First-principles data

Within PBEsol, Zr3VN4 [Cmmm] is found to have a density of states within about 0.4 eV of the Fermi energy of 0.414 states/eV per atom, a spin polarisation in the vicinity of the Fermi level of 8.42 % and a largest on-site spin moment of 0.896 μ_B.
Within rSCAN, TiSnSe4 [P-3m1] is found to have a density of states within about 0.4 eV of the Fermi energy of 0.203 states/eV per atom.
Within LDA, Zr4CdSnC2 [P-6m2] is found to have a density of states within about 0.4 eV of the Fermi energy of 0.486 states/eV per atom.
A neutral zirconium vacancy in Hf3Zr2N5 [R-3m] (calculated in a cell of 30 atoms) was studied in PBE, where its density of states within about 0.4 eV of the Fermi energy equals 0.272 states/eV per atom.
Within PBE, Ba3TaTi2O9 [P4/mmm] is found to have a density of states within about 0.4 eV of the Fermi energy of 0.196 states/eV per atom.
Ti6IrAu [Pm-3] was studied in LDA, where its density of states within about 0.4 eV of the Fermi energy equals 1.182 states/eV per atom.
NbMoSe4 [Pmmn] was studied in PBE+D3(BJ) (remark: doubtful), where its density of states within about 0.4 eV of the Fermi energy equals 0.494 states/eV per atom.
Within PBE, a nitrogen substitutional on carbon in Si3C2Ge [I-4m2] (dopant: N, 10%) is found to have a density of states within about 0.4 eV of the Fermi energy of 0.237 states/eV per atom.
Within AM05, Nb2Si3C5 [Cm] is found to have a density of states within about 0.4 eV of the Fermi energy of 0.481 states/eV per atom.
A silver substitutional on palladium in PdNi3 [P4/mmm] (dopant: Ag, 25%) was studied in PBE, where its density of states within about 0.4 eV of the Fermi energy equals 1.508 states/eV per atom, its net spin magnetic moment per cell equals 8.473 μ_B and its largest on-site spin moment equals 0.734 μ_B.
Within LDA, a neutral titanium-on-molybdenum antisite in TiMoS2Se2 [P3m1] (calculated in a cell of 24 atoms) is found to have a density of states within about 0.4 eV of the Fermi energy of 0.518 states/eV per atom.
A tungsten substitutional on titanium in TiAl (titanium monoaluminide) [P-6m2] (site fraction 1/18) was studied in r²SCAN, where its density of states within about 0.4 eV of the Fermi energy equals 0.957 states/eV per atom.
Within r²SCAN, Mo3CrN4 [P-3m1] is found to have a density of states within about 0.4 eV of the Fermi energy of 0.466 states/eV per atom.
Fe2CoNi [P4/mmm] was studied in AM05, where its density of states within about 0.4 eV of the Fermi energy equals 1.197 states/eV per atom, its spin polarisation in the vicinity of the Fermi level equals -15.54 % and its largest on-site spin moment equals 2.586 μ_B.
Within PBE+D3(BJ), HfSnSe2Te2 [Pm] is found to have a density of states within about 0.4 eV of the Fermi energy of 0.323 states/eV per atom.
Within SCAN, an aluminum substitutional on silicon (next to 3 C) in Si3C [R3m] (site fraction 1/21) is found to have a density of states within about 0.4 eV of the Fermi energy of 0.131 states/eV per atom.
Within AM05, a copper substitutional on nickel in MnNiP [P-62m] (dopant: Cu, 16.7%) is found to have a density of states within about 0.4 eV of the Fermi energy of 0.667 states/eV per atom, a net spin magnetic moment per cell of 12.47 μ_B and a largest on-site spin moment of 2.159 μ_B.
Within PBEsol, Pd substituting for Ag (12-fold site) in Ag3Au2InSn2 [Pm] (16.7% Pd) (remark: doubtful) is found to have a density of states within about 0.4 eV of the Fermi energy of 0.310 states/eV per atom.
Ta3CN2 [R32] was studied in rVV10, where its density of states within about 0.4 eV of the Fermi energy equals 0.446 states/eV per atom and its highest Γ-point phonon frequency of the simulation cell equals 610.6 cm-1.
A neutral silicon vacancy in A15 trichromium silicide (calculated in a cell of 32 atoms) was studied in LDA, where its density of states within about 0.4 eV of the Fermi energy equals 0.683 states/eV per atom.
Within AM05, a boron substitutional on nitrogen (next to 4 Nb and 2 Ta) in TaNbN2 [Imm2] (dopant: B, 5%) (remark: doubtful) is found to have a density of states within about 0.4 eV of the Fermi energy of 0.221 states/eV per atom.
Within optB88-vdW, Sc substituting for La in 2H-LaBr2 [P63/mmc] (1 in 8) (remark: doubtful) is found to have a density of states within about 0.4 eV of the Fermi energy of 0.843 states/eV per atom.
Within r²SCAN, ZrTi2O [Cmmm] is found to have a density of states within about 0.4 eV of the Fermi energy of 0.657 states/eV per atom.
Zr5AlSn3 [P63/mcm] was studied in rVV10, where its density of states within about 0.4 eV of the Fermi energy equals 0.634 states/eV per atom.